Compound	Symmetry	Functional	Magnetic moment [Bohr magnetons per atom]
Cs3Se2Cl	No. 189	HSEsol	0.00